DFT results

ZrO2 with the monoclinic P21/c structure and 3.12% cationic substitution by C, σ = 0, single SQS configuration, Zr31CO64
functional: DFT (PBEsol)
remark: not checked against measurements
⟨ε∞⟩: 5.19

tetragonal (P42/nmc) HfO2, clamped to the polar phase's (001) plane at +1% biaxial strain, in its own lowest orientation
functional: r2SCAN+rVV10
remark: not checked against measurements
⟨ε∞⟩: 4.73